DFT results

diamond cubic Si, Au substitutional next to Mn at an interstitial site, most favourable atomic arrangement for each defect charge | DD-r2SCAN | (+1/0) level relative to the valence band maximum 0.47 eV | rate of change with pressure of E_T − E_V for the (+1/0) level 1 meV/GPa | pressure derivative of the (+1/0) level depth below the conduction-band minimum -18 meV/GPa
β-Si3N4 (space group P63/m), O on N's site next to Si on N's site, charge -1, spin 1/2, on the N site with 3 Si at a mean 1.74 Å and the N site with 3 Si at a mean 1.74 Å, about C1 symmetry, nucleus: Si with 3 Si at 2.17 to 2.19 Å, part of the defect, 2.54 Å from the atom with the most spin | r2SCAN on HSE06 geometries (remark: the isotropic part lacks core polarization) | ²⁹Si Fermi contact term -129 MHz | A_dip(²⁹Si) (A∥ = A_iso + 2A_dip) 9.24 MHz
the reaction Ni(cyclo[CCHCHCHCH])* → Ni* + cyclo[CCHCHCHCH]* on Al-terminated Ni2Al3(10-11) | rev-vdW-DF2 (remark: the saddle is mainly another motion than the bond's breaking) | Ni-C bond length in the transition state (breaking bond) 3.08 angstrom | ν_imag of the transition state (magnitude, slab frozen) 94 cm-1 | net charge on the adsorbate at the saddle point (Bader partitioning) -3.41 e | ZPE(TS) − ZPE(reactant state) -0.07 eV
monoclinic HfO2 (space group P21/c, No. 14), Pb replacing Hf, charge -1, spin 1/2, about C1 symmetry, nucleus: O with 2 Hf at 1.99 to 2.08 Å and 1 Pb at 2.18 Å, 2.18 Å from the atom with the most spin | HSE06 (remark: this charge is never the stable one) | ¹⁷O A-tensor eigenvalue of smallest magnitude -49.5 MHz | intermediate-magnitude principal value of the ¹⁷O hyperfine tensor -49.7 MHz | ¹⁷O principal hyperfine coupling constant (largest in magnitude) -95.9 MHz | core-polarisation term of the isotropic ¹⁷O HFCC 12.2 MHz